DFT results

At the RPBE level, the (001) monoclinic Pd16B3 surface (C2/c) shows an adsorption energy of intact O2 (RPBE) of -0.58 eV.